First-principles data

When monoclinic silver zinc gallium sulfide (AgZnGaS₃) (Cm, #8) is calculated with an optimally tuned hybrid (PBE-based), the tuned short-range exact-exchange mixing parameter is 28.5 % and the ⟨r²⟩ − ⟨r⟩² of the Wannier function used for tuning is 2.12 Å².
We ran an optimally tuned hybrid (PBE-based) on orthorhombic InAgTeS (I2₁2₁2₁, #24) and found that its tuned short-range exact-exchange mixing parameter is 30.9 % and its ⟨r²⟩ − ⟨r⟩² of the Wannier function used for tuning is 3.23 Å².
We ran an optimally tuned hybrid (PBE-based) on chalcopyrite MgGeP₂ and found that its tuned short-range exact-exchange mixing parameter is 23.0 % and its ⟨r²⟩ − ⟨r⟩² of the Wannier function used for tuning is 2.94 Å².
We ran an optimally tuned hybrid (PBE-based) on tetragonal silver mercury aluminum sulfide (AgHg₂AlS₄) (I4̄2m, #121) and found that its tuned short-range exact-exchange mixing parameter is 28.2 % and its ⟨r²⟩ − ⟨r⟩² of the Wannier function used for tuning is 2.05 Å².
When monoclinic BeSiAsP (Cc, #9) is calculated with an optimally tuned hybrid (PBE-based), the tuned short-range exact-exchange mixing parameter is 26.7 % and the ⟨r²⟩ − ⟨r⟩² of the Wannier function used for tuning is 3.04 Å².
We ran an optimally tuned hybrid (PBE-based) on orthorhombic rubidium hafnium fluoride (RbHfF₅) (Cmce, #64) and found that its tuned short-range exact-exchange mixing parameter is 43.8 % and its ⟨r²⟩ − ⟨r⟩² of the Wannier function used for tuning is 0.66 Å².
When tetragonal cadmium beryllium telluride (Cd₄BeTe₅) (I4̄, #82) is calculated with an optimally tuned hybrid (PBE-based), the tuned short-range exact-exchange mixing parameter is 32.4 % and the ⟨r²⟩ − ⟨r⟩² of the Wannier function used for tuning is 3.59 Å².
We ran an optimally tuned hybrid (PBE-based) on Cd(SH)Br (P63mc) and found that its tuned short-range exact-exchange mixing parameter is 37.7 % and its ⟨r²⟩ − ⟨r⟩² of the Wannier function used for tuning is 2.19 Å².
We ran an optimally tuned hybrid (PBE-based) on tetragonal NbTi₂La₂RbO₁₀ (P4mm, #99) and found that its tuned short-range exact-exchange mixing parameter is 26.3 % and its ⟨r²⟩ − ⟨r⟩² of the Wannier function used for tuning is 1.20 Å².
When rhombohedral NaInC₂O₆ (R3̄, #148) is calculated with an optimally tuned hybrid (PBE-based), the tuned short-range exact-exchange mixing parameter is 33.1 % and the ⟨r²⟩ − ⟨r⟩² of the Wannier function used for tuning is 1.90 Å².
When tetragonal barium scandium oxide (Ba₃Sc₂O₆) (I4/mmm, #139) is calculated with an optimally tuned hybrid (PBE-based), the tuned short-range exact-exchange mixing parameter is 24.2 % and the ⟨r²⟩ − ⟨r⟩² of the Wannier function used for tuning is 1.53 Å².
We ran an optimally tuned hybrid (PBE-based) on Mg2HgCdSe4 (I-42m) and found that its tuned short-range exact-exchange mixing parameter is 35.8 % and its ⟨r²⟩ − ⟨r⟩² of the Wannier function used for tuning is 2.83 Å².
When monoclinic Sr₂SiO₄ is calculated with an optimally tuned hybrid (PBE-based), the tuned short-range exact-exchange mixing parameter is 32.7 % and the ⟨r²⟩ − ⟨r⟩² of the Wannier function used for tuning is 1.03 Å².
We ran an optimally tuned hybrid (PBE-based) on tetragonal silver gallium tin selenide (AgGaSnSe₄) (I4̄, #82) and found that its tuned short-range exact-exchange mixing parameter is 29.1 % and its ⟨r²⟩ − ⟨r⟩² of the Wannier function used for tuning is 2.58 Å².
When orthorhombic SiSe (Cmc2₁, #36) is calculated with an optimally tuned hybrid (PBE-based), the tuned short-range exact-exchange mixing parameter is 34.3 % and the ⟨r²⟩ − ⟨r⟩² of the Wannier function used for tuning is 2.21 Å².
When alpha-Bi₂O₅Se is calculated with an optimally tuned hybrid (PBE-based), the tuned short-range exact-exchange mixing parameter is 19.4 % and the ⟨r²⟩ − ⟨r⟩² of the Wannier function used for tuning is 1.43 Å².
When GaLiSi₂O₆ clinopyroxene (C2/c, #15) is calculated with an optimally tuned hybrid (PBE-based), the tuned short-range exact-exchange mixing parameter is 34.3 % and the ⟨r²⟩ − ⟨r⟩² of the Wannier function used for tuning is 0.89 Å².
We ran an optimally tuned hybrid (PBE-based) on Ca3Ga2N4 (C2/c) and found that its tuned short-range exact-exchange mixing parameter is 18.2 % and its ⟨r²⟩ − ⟨r⟩² of the Wannier function used for tuning is 1.80 Å².
When Ti2SnO6 (P42/mnm) is calculated with an optimally tuned hybrid (PBE-based), the tuned short-range exact-exchange mixing parameter is 22.1 % and the ⟨r²⟩ − ⟨r⟩² of the Wannier function used for tuning is 1.09 Å².
When Rb2O2 (Immm) is calculated with an optimally tuned hybrid (PBE-based), the tuned short-range exact-exchange mixing parameter is 35.9 % and the ⟨r²⟩ − ⟨r⟩² of the Wannier function used for tuning is 1.87 Å².
We ran an optimally tuned hybrid (PBE-based) on orthorhombic LaOS (Cmce, #64) and found that its tuned short-range exact-exchange mixing parameter is 29.2 % and its ⟨r²⟩ − ⟨r⟩² of the Wannier function used for tuning is 2.25 Å².
When trigonal Sn₂Sb₂Se₅ (P3̄m1, #164) is calculated with an optimally tuned hybrid (PBE-based), the tuned short-range exact-exchange mixing parameter is 19.5 % and the ⟨r²⟩ − ⟨r⟩² of the Wannier function used for tuning is 4.35 Å².
When monoclinic Y₂OS₂ (P2₁/c, #14) is calculated with an optimally tuned hybrid (PBE-based), the tuned short-range exact-exchange mixing parameter is 30.4 % and the ⟨r²⟩ − ⟨r⟩² of the Wannier function used for tuning is 2.24 Å².
When tetragonal ZrOS (P4/nmm, #129) is calculated with an optimally tuned hybrid (PBE-based), the tuned short-range exact-exchange mixing parameter is 22.2 % and the ⟨r²⟩ − ⟨r⟩² of the Wannier function used for tuning is 2.45 Å².